The strontium-copper pair (Sr_Hf–Cu_i) in monoclinic hafnium(IV) oxide (charge +2, spin 1/2, about C1 symmetry, nucleus: Hf with 7 O at 2.02 to 2.29 Å, 3.93 Å from the atom with the most spin) was studied in r2SCAN on HSE06 geometries (remark: the isotropic part lacks core polarization), where its isotropic ¹⁷⁷Hf hyperfine coupling a equals 4.55 MHz and its axial ¹⁷⁷Hf hyperfine coupling b (A∥ = a + 2b) equals 3.17 MHz.
Within r2SCAN on HSE06 geometries, Sc on Hf's site in HfSiO4 in I41/amd (charge +1, spin 1, about C1 symmetry, nucleus: Hf with 8 O at 2.06 to 2.28 Å, 4.07 Å from the atom with the most spin) (remark: a lower, rearranged state exists; the isotropic part lacks core polarization) is found to have an isotropic ¹⁷⁷Hf hyperfine coupling a of -8.17 MHz and an axial ¹⁷⁷Hf hyperfine coupling b (A∥ = a + 2b) of -0.29 MHz.
The tungsten-vacancy pair (W_Hf–V_Hf) in HfZrO4 (hafnium zirconate) in Pc (polar orthorhombic phase, Hf and Zr in alternate (001) planes, charge -1, spin 1/2, about C1 symmetry, nucleus: Hf with 7 O at 2.02 to 2.29 Å, 3.26 Å from the atom with the most spin) was studied in r2SCAN on HSE06 geometries (remark: this charge is never the stable one; the isotropic part lacks core polarization), where its isotropic ¹⁷⁷Hf hyperfine coupling a equals -3.08 MHz and its axial ¹⁷⁷Hf hyperfine coupling b (A∥ = a + 2b) equals -0.15 MHz.